When MgZn2Se2Te [No. 36] is calculated with PBEsol, the formation energy is -0.74 eV per atom.

When the (100) facet of Ba4CaF10 [No. 87] (thickness t = 9.5 Å) is calculated with r²SCAN, the electron affinity is 0.73 eV.

We ran r²SCAN on As_i[0] in ZrPdAs [No. 157] (calculated in a cell of 27 atoms) and found that its largest shift of a host atom is 1.239 Å.

We ran PBEsol on Y_Cu[0] in Y3CuO [No. 63] (calculated in a cell of 30 atoms) and found that its density of states within about 0.4 eV of the Fermi level is 0.796 states/eV per atom.

We ran PBEsol on V_Sn[0] in InGa2Sn [No. 129] (32-atom supercell, elemental reference states) and found that its formation energy is 0.36 eV.

We ran HSE06+D3(BJ) on Nb2S [P4/nmm] and found that its volume is 15.8 Å³ per atom.

When V_Zn[0] in YZrZn4 [No. 216] (calculated in a cell of 24 atoms) is calculated with LDA, the density of states within about 0.4 eV of the Fermi level is 0.970 states/eV per atom.

When the (110) facet of W3MoCr2 [No. 123] (thickness t = 4.3 Å) is calculated with BLYP, the work function is 3.90 eV.

When the (110) facet of TiPt2Zn2 [No. 12] (thickness t = 9.8 Å) is calculated with vdW-DF-C09 (remark: doubtful: it includes the strain energy of another functional's geometry), the surface energy is 2.69 J/m².

We ran r²SCAN+rVV10 on VSnS2Se2 [P-3m1] and found that its density of states within about 0.4 eV of the Fermi level is 0.316 states/eV per atom, its spin polarisation near the Fermi level is 82.27 % and its largest spin moment on one atom is 1.372 μB.

When Pt_Fe in FeMnAl2 [No. 123] (1 in every 8 substituted) is calculated with r²SCAN (remark: doubtful: the cells may be in different spin or electronic states, so their differences needn't come from the stated change), the density of states within about 0.4 eV of the Fermi level is 0.547 states/eV per atom, the spin polarisation near the Fermi level is -36.25 %, the net spin moment of the cell is 23.39 μB and the largest spin moment on one atom is 3.329 μB.

We ran HSE06 on Ni substituting for Pd (9-fold site) in CaPd4Ga6 [P-6m2] (1 in 12) and found that its density of states within about 0.4 eV of the Fermi level is 0.293 states/eV per atom.